Calculated properties

[r2SCAN] ScCuSrTeS₂ (space group Cmcm): strontium electric field gradient (Vzz) = 2.60 ×10²¹ V/m², asymmetry parameter of the electric field gradient at Sr = 0.87, magnitude of e²qQ/h at the Sr site = 19.2 MHz, position of the highest-frequency peak in the strontium NQR spectrum = 2.99 MHz, copper electric field gradient (Vzz) = 2.74 ×10²¹ V/m², asymmetry parameter of the electric field gradient at Cu = 0.38
[r2SCAN+rVV10] FeBa₂Te₃ (space group Pnma): iron electric field gradient (Vzz) = -13.3 ×10²¹ V/m², asymmetry parameter of the electric field gradient at Fe = 0.28
[r2SCAN] ZnAl₂Se₄O₁₂ (space group Pc): zinc electric field gradient (Vzz) = 4.62 ×10²¹ V/m², asymmetry parameter of the electric field gradient at Zn = 0.76, magnitude of e²qQ/h at the Zn site = 13.6 MHz, position of the highest-frequency peak in the zinc NQR spectrum = 3.75 MHz
[r2SCAN+rVV10] InScRb₂Br₆ (space group R3̄): bromine electric field gradient (Vzz) = 13.3 ×10²¹ V/m², asymmetry parameter of the electric field gradient at Br = 0.10, magnitude of e²qQ/h at the Br site = 99.4 MHz, position of the highest-frequency peak in the bromine NQR spectrum = 49.8 MHz
[r2SCAN+rVV10] Ba3SeF3 (space group R-3): fluorine electric field gradient (Vzz) = -0.73 ×10²¹ V/m², asymmetry parameter of the electric field gradient at F = 0.14
[r2SCAN+rVV10] Fe(C₄H₄N₈)(SCN)₂·2H₂O (space group P1̄): sulfur electric field gradient (Vzz) = 21.6 ×10²¹ V/m², asymmetry parameter of the electric field gradient at S = 0.09, magnitude of e²qQ/h at the S site = 36.3 MHz, position of the highest-frequency peak in the sulfur NQR spectrum = 18.2 MHz
[r2SCAN+rVV10] Ba2SnGeTe5 (space group Cmc21): tin electric field gradient (Vzz) = -6.17 ×10²¹ V/m², asymmetry parameter of the electric field gradient at Sn = 0.17, germanium electric field gradient (Vzz) = -3.99 ×10²¹ V/m², asymmetry parameter of the electric field gradient at Ge = 0.70, magnitude of e²qQ/h at the Ge site = 18.9 MHz, position of the highest-frequency peak in the germanium NQR spectrum = 3.02 MHz
[r2SCAN] GaHf₅Sb₃ (space group P6₃/mcm): gallium electric field gradient (Vzz) = 5.74 ×10²¹ V/m², asymmetry parameter of the electric field gradient at Ga = 0.00, magnitude of e²qQ/h at the Ga site = 23.8 MHz, position of the highest-frequency peak in the gallium NQR spectrum = 11.9 MHz, antimony electric field gradient (Vzz) = -4.04 ×10²¹ V/m², asymmetry parameter of the electric field gradient at Sb = 0.79
[r2SCAN] SnTiHfC (space group P3̄m1): hafnium electric field gradient (Vzz) = 10.1 ×10²¹ V/m², asymmetry parameter of the electric field gradient at Hf = 0.00, magnitude of e²qQ/h at the Hf site = 826 MHz, position of the highest-frequency peak in the hafnium NQR spectrum = 177 MHz, titanium electric field gradient (Vzz) = 1.98 ×10²¹ V/m², asymmetry parameter of the electric field gradient at Ti = 0.00
[r2SCAN] Sn₃GaAu₄Sr₂ (space group P4̄m2): strontium electric field gradient (Vzz) = 1.60 ×10²¹ V/m², asymmetry parameter of the electric field gradient at Sr = 0.34, magnitude of e²qQ/h at the Sr site = 11.8 MHz, position of the highest-frequency peak in the strontium NQR spectrum = 1.95 MHz, gallium electric field gradient (Vzz) = -3.53 ×10²¹ V/m², asymmetry parameter of the electric field gradient at Ga = 0.00
[r2SCAN] Ga₆ZnCa (space group P4/mmm): calcium electric field gradient (Vzz) = 0.04 ×10²¹ V/m²
[r2SCAN+rVV10] PaBaBr₆ (space group C2/m): barium electric field gradient (Vzz) = -6.45 ×10²¹ V/m², asymmetry parameter of the electric field gradient at Ba = 0.73, magnitude of e²qQ/h at the Ba site = 36.8 MHz, position of the highest-frequency peak in the barium NQR spectrum = 20.0 MHz
[r2SCAN] Zr2Al3 (space group P4/m): zirconium electric field gradient (Vzz) = -4.15 ×10²¹ V/m², asymmetry parameter of the electric field gradient at Zr = 0.74, magnitude of e²qQ/h at the Zr site = 17.7 MHz, position of the highest-frequency peak in the zirconium NQR spectrum = 4.88 MHz
[r2SCAN+U] VSrO₃ (space group Cmcm): strontium electric field gradient (Vzz) = -7.54 ×10²¹ V/m², asymmetry parameter of the electric field gradient at Sr = 0.59, magnitude of e²qQ/h at the Sr site = 55.6 MHz, position of the highest-frequency peak in the strontium NQR spectrum = 9.00 MHz, vanadium electric field gradient (Vzz) = 8.80 ×10²¹ V/m², asymmetry parameter of the electric field gradient at V = 0.11
[r2SCAN] MgHfZr2 (space group R3m): magnesium electric field gradient (Vzz) = -1.93 ×10²¹ V/m², asymmetry parameter of the electric field gradient at Mg = 0.00, magnitude of e²qQ/h at the Mg site = 9.31 MHz, position of the highest-frequency peak in the magnesium NQR spectrum = 2.79 MHz, hafnium electric field gradient (Vzz) = 10.4 ×10²¹ V/m², asymmetry parameter of the electric field gradient at Hf = 0.00
[r2SCAN] Sc3PtAl3Ge2 (space group P-62m): scandium electric field gradient (Vzz) = 0.59 ×10²¹ V/m², asymmetry parameter of the electric field gradient at Sc = 0.89, magnitude of e²qQ/h at the Sc site = 3.12 MHz, position of the highest-frequency peak in the scandium NQR spectrum = 0.613 MHz, aluminum electric field gradient (Vzz) = -1.76 ×10²¹ V/m², asymmetry parameter of the electric field gradient at Al = 0.51
[r2SCAN+rVV10] VBaRbS₄ (space group P2₁/m): rubidium electric field gradient (Vzz) = -1.51 ×10²¹ V/m², asymmetry parameter of the electric field gradient at Rb = 0.59, magnitude of e²qQ/h at the Rb site = 4.87 MHz, position of the highest-frequency peak in the rubidium NQR spectrum = 2.57 MHz, barium electric field gradient (Vzz) = -6.76 ×10²¹ V/m², asymmetry parameter of the electric field gradient at Ba = 0.82
[r2SCAN] tetragonal CaSi₂: calcium electric field gradient (Vzz) = -0.32 ×10²¹ V/m², asymmetry parameter of the electric field gradient at Ca = 0.00, magnitude of e²qQ/h at the Ca site = 0.318 MHz, position of the highest-frequency peak in the calcium NQR spectrum = 0.068 MHz, silicon electric field gradient (Vzz) = 3.15 ×10²¹ V/m², asymmetry parameter of the electric field gradient at Si = 0.74
[r2SCAN] BiAg₂Mg (space group P4/mmm): magnesium electric field gradient (Vzz) = 0.89 ×10²¹ V/m², asymmetry parameter of the electric field gradient at Mg = 0.00, magnitude of e²qQ/h at the Mg site = 4.27 MHz, position of the highest-frequency peak in the magnesium NQR spectrum = 1.28 MHz, silver electric field gradient (Vzz) = -6.92 ×10²¹ V/m², asymmetry parameter of the electric field gradient at Ag = 0.00
[r2SCAN] ZnNb₄Ti (space group P4/mmm): titanium electric field gradient (Vzz) = 0.40 ×10²¹ V/m², asymmetry parameter of the electric field gradient at Ti = 0.00, magnitude of e²qQ/h at the Ti site = 2.40 MHz, position of the highest-frequency peak in the titanium NQR spectrum = 0.513 MHz, zinc electric field gradient (Vzz) = -1.65 ×10²¹ V/m², asymmetry parameter of the electric field gradient at Zn = 0.00
[r2SCAN] IrY₄Se₂S (space group Imma): sulfur electric field gradient (Vzz) = 1.38 ×10²¹ V/m², asymmetry parameter of the electric field gradient at S = 0.83, magnitude of e²qQ/h at the S site = 2.31 MHz, position of the highest-frequency peak in the sulfur NQR spectrum = 1.28 MHz
[r2SCAN] Sn₂AgPtSr₂ (space group Pmc2₁): silver electric field gradient (Vzz) = 5.42 ×10²¹ V/m², asymmetry parameter of the electric field gradient at Ag = 0.15
[r2SCAN] Al₈Mn₄Yb (space group I4/mmm): manganese electric field gradient (Vzz) = -3.52 ×10²¹ V/m², asymmetry parameter of the electric field gradient at Mn = 0.43, magnitude of e²qQ/h at the Mn site = 28.1 MHz, position of the highest-frequency peak in the manganese NQR spectrum = 8.16 MHz
[r2SCAN+rVV10] InSbTe₃ (space group R3m): indium electric field gradient (Vzz) = 4.33 ×10²¹ V/m², asymmetry parameter of the electric field gradient at In = 0.00, magnitude of e²qQ/h at the In site = 80.7 MHz, position of the highest-frequency peak in the indium NQR spectrum = 13.5 MHz, antimony electric field gradient (Vzz) = 0.37 ×10²¹ V/m², asymmetry parameter of the electric field gradient at Sb = 0.00
[r2SCAN] RuTa₂Sc (space group Immm): scandium electric field gradient (Vzz) = 3.16 ×10²¹ V/m², asymmetry parameter of the electric field gradient at Sc = 0.42, magnitude of e²qQ/h at the Sc site = 16.8 MHz, position of the highest-frequency peak in the scandium NQR spectrum = 3.54 MHz, tantalum electric field gradient (Vzz) = -13.1 ×10²¹ V/m², asymmetry parameter of the electric field gradient at Ta = 0.05
[r2SCAN] CuLi₄NBr₂ (space group Immm): bromine electric field gradient (Vzz) = 3.67 ×10²¹ V/m², asymmetry parameter of the electric field gradient at Br = 0.57, magnitude of e²qQ/h at the Br site = 27.4 MHz, position of the highest-frequency peak in the bromine NQR spectrum = 14.4 MHz
[r2SCAN] TcThBa₂O₆ (space group Fm3̄m): oxygen electric field gradient (Vzz) = 2.16 ×10²¹ V/m², asymmetry parameter of the electric field gradient at O = 0.07, magnitude of e²qQ/h at the O site = 1.34 MHz, position of the highest-frequency peak in the oxygen NQR spectrum = 0.400 MHz
[r2SCAN] Ga₄Co₅Fe (space group P4/mmm): iron electric field gradient (Vzz) = 1.79 ×10²¹ V/m², asymmetry parameter of the electric field gradient at Fe = 0.00
[r2SCAN] K2PdS2 (space group Immm): potassium electric field gradient (Vzz) = 1.56 ×10²¹ V/m², asymmetry parameter of the electric field gradient at K = 0.39, magnitude of e²qQ/h at the K site = 2.27 MHz, position of the highest-frequency peak in the potassium NQR spectrum = 1.16 MHz, sulfur electric field gradient (Vzz) = -9.54 ×10²¹ V/m², asymmetry parameter of the electric field gradient at S = 0.34
[r2SCAN+rVV10] Nb₃SeBr₄Cl₃ (space group P3m1): niobium electric field gradient (Vzz) = -9.03 ×10²¹ V/m², asymmetry parameter of the electric field gradient at Nb = 0.08, magnitude of e²qQ/h at the Nb site = 69.9 MHz, position of the highest-frequency peak in the niobium NQR spectrum = 11.6 MHz, selenium electric field gradient (Vzz) = -2.36 ×10²¹ V/m², asymmetry parameter of the electric field gradient at Se = 0.00
[r2SCAN] CaAgZn (space group Pnma): calcium electric field gradient (Vzz) = 0.45 ×10²¹ V/m², asymmetry parameter of the electric field gradient at Ca = 0.09, magnitude of e²qQ/h at the Ca site = 0.440 MHz, position of the highest-frequency peak in the calcium NQR spectrum = 0.094 MHz, silver electric field gradient (Vzz) = 4.13 ×10²¹ V/m², asymmetry parameter of the electric field gradient at Ag = 0.22
[r2SCAN] Cu₂RhBa (space group R3m): barium electric field gradient (Vzz) = -13.4 ×10²¹ V/m², asymmetry parameter of the electric field gradient at Ba = 0.00, magnitude of e²qQ/h at the Ba site = 76.5 MHz, position of the highest-frequency peak in the barium NQR spectrum = 38.3 MHz, rhodium electric field gradient (Vzz) = 7.03 ×10²¹ V/m², asymmetry parameter of the electric field gradient at Rh = 0.00